Simulation summary

[AM05] intermetallic TaAg3 in No. 221, under uniaxial strain of -3% in the [111] direction: average DOS within approximately ±0.2 eV of the Fermi level = 1.788 states/eV per atom, σ (uniaxial, tension positive) = -4.812 GPa
[PBEsol] BaNiS2 in P4/nmm, +1% uniaxial strain along [110]: average DOS within approximately ±0.2 eV of the Fermi level = 0.501 states/eV per atom, strain-induced change in total energy = 0.847 meV per atom, σ (uniaxial, tension positive) = 1.409 GPa
[LDA] rhenium tetraboride in No. 71, +1.5% equibiaxial strain in (010): average DOS within approximately ±0.2 eV of the Fermi level = 0.217 states/eV per atom
[r²SCAN] Si5C3 in No. 8, +1.5% [001]/[010] shear strain: average DOS within approximately ±0.2 eV of the Fermi level = 0.100 states/eV per atom, strain-induced change in total energy = 1.191 meV per atom, σ_shear = 2.047 GPa